Calculated properties

MoLiSbO$_{6}$ (Pbcn) was studied in r2SCAN with independent particles and HSE06's gap, where its ion-clamped dielectric constant within the independent-particle approximation (IPA) equals 5.18, its Abbe number equals 11.4, its spread in the absorption edge across light polarizations equals 0.04 eV, its photovoltaic efficiency limit for an absorber thickness of 500 nm equals 2.8 % and its linear absorption coefficient at a wavelength of 589 nm equals 0.00 per μm. Within r2SCAN with independent particles and HSE06's gap, orthorhombic SiP$_{2}$ (Pnma) is found to have an ion-clamped dielectric constant within the independent-particle approximation (IPA) of 8.30, a spread in the absorption edge across light polarizations of 0.28 eV, a photovoltaic efficiency limit for an absorber thickness of 500 nm of 13.5 % and a linear absorption coefficient at a wavelength of 589 nm of 0.02 per μm. Si$_{2}$CN$_{4}$ (Aea2) was studied in r2SCAN+rVV10 with independent particles and HSE06's gap, where its ion-clamped dielectric constant within the independent-particle approximation (IPA) equals 3.35, its Abbe number equals 35.6, its spread in the absorption edge across light polarizations equals 0.32 eV and its linear absorption coefficient at a wavelength of 589 nm equals 0.00 per μm. Sr$_{2}$Sb$_{2}$O$_{2}$Se$_{3}$ (C2/m) was studied in r2SCAN+rVV10 with independent particles and HSE06's gap, where its ion-clamped dielectric constant within the independent-particle approximation (IPA) equals 10.45, its spread in the absorption edge across light polarizations equals 1.11 eV, its photovoltaic efficiency limit for an absorber thickness of 500 nm equals 27.4 % and its linear absorption coefficient at a wavelength of 589 nm equals 25.49 per μm. Y$_{3}$NaSiS$_{7}$ (P6$_{3}$) was studied in r2SCAN with independent particles and HSE06's gap, where its ion-clamped dielectric constant within the independent-particle approximation (IPA) equals 6.08, its Abbe number equals 15.8, its spread in the absorption edge across light polarizations equals 0.07 eV, its photovoltaic efficiency limit for an absorber thickness of 500 nm equals 1.1 % and its linear absorption coefficient at a wavelength of 589 nm equals 0.00 per μm. Within r2SCAN with independent particles and HSE06's gap, GaLuF$_{6}$ (R-3) (gap: HSE06, wavelength: 589, thickness: 500) is found to have an ion-clamped dielectric constant within the independent-particle approximation (IPA) of 2.02. ThTe$_{2}$I$_{2}$ (C2/m) was studied in an independent-particle absorption spectrum (r2SCAN+D4, shifted to HSE06's gap), where its ion-clamped dielectric constant within the independent-particle approximation (IPA) equals 6.40, its long-wavelength birefringence in the independent-particle approximation equals 0.461, its long-wavelength refractive index (IPA) equals 2.53 and its theoretical absorption onset offset E$_{onset}$ − E$_{g}$ equals 0.54 eV. Within r2SCAN+rVV10 with independent particles and r2SCAN+rVV10's gap, AuNa$_{5}$Sb$_{2}$ (R-3m) is found to have an ion-clamped dielectric constant within the independent-particle approximation (IPA) of 9.28 and a spread in the absorption edge across light polarizations of 0.06 eV. Within r2SCAN with independent particles and HSE06's gap, RbCsBr$_{6}$ (P2$_{1}$/m) is found to have an ion-clamped dielectric constant within the independent-particle approximation (IPA) of 3.99, an Abbe number of 8.6, a spread in the absorption edge across light polarizations of 0.13 eV and a linear absorption coefficient at a wavelength of 589 nm of 0.00 per μm. Within r2SCAN+rVV10 with independent particles and r2SCAN+rVV10's gap, cubic CsGeBr$_{3}$ (Pm-3m) is found to have an ion-clamped dielectric constant within the independent-particle approximation (IPA) of 7.76 and a spread in the absorption edge across light polarizations of 0.00 eV. CdRbSb (P-6m2) was studied in r2SCAN+rVV10 with independent particles and HSE06's gap, where its ion-clamped dielectric constant within the independent-particle approximation (IPA) equals 10.27, its spread in the absorption edge across light polarizations equals 1.51 eV, its photovoltaic efficiency limit for an absorber thickness of 500 nm equals 18.0 % and its linear absorption coefficient at a wavelength of 589 nm equals 10.89 per μm. Within r2SCAN+rVV10 with independent particles and HSE06's gap, SrTiCl6 (P42/m) is found to have an ion-clamped dielectric constant within the independent-particle approximation (IPA) of 3.71, an Abbe number of 13.3, a spread in the absorption edge across light polarizations of 0.06 eV, a photovoltaic efficiency limit for an absorber thickness of 500 nm of 1.3 % and a linear absorption coefficient at a wavelength of 589 nm of 0.00 per μm. Within PBEsol with independent particles and PBEsol's gap, In$_{2}$Se$_{2}$S (Cc) (gap: own, wavelength: 589, thickness: 500) is found to have an ion-clamped dielectric constant within the independent-particle approximation (IPA) of 8.58. Within r2SCAN+rVV10 with independent particles and G0W0's gap, Sn$_{2}$MgBr$_{4}$Cl$_{2}$ (C2/m) is found to have an ion-clamped dielectric constant within the independent-particle approximation (IPA) of 4.08, an Abbe number of 22.4, a spread in the absorption edge across light polarizations of 0.29 eV and a linear absorption coefficient at a wavelength of 230 nm of 36.99 per μm. SrCa2Mg6N6 (P-31m) was studied in r2SCAN with independent particles and HSE06's gap, where its ion-clamped dielectric constant within the independent-particle approximation (IPA) equals 4.91, its Abbe number equals 13.6, its spread in the absorption edge across light polarizations equals 0.06 eV, its photovoltaic efficiency limit for an absorber thickness of 500 nm equals 3.1 % and its linear absorption coefficient at a wavelength of 589 nm equals 0.00 per μm. ScCdCsSe$_{3}$ (Cmcm) was studied in r2SCAN with independent particles and HSE06's gap, where its ion-clamped dielectric constant within the independent-particle approximation (IPA) equals 5.60, its spread in the absorption edge across light polarizations equals 0.30 eV, its photovoltaic efficiency limit for an absorber thickness of 500 nm equals 7.9 % and its linear absorption coefficient at a wavelength of 589 nm equals 0.00 per μm.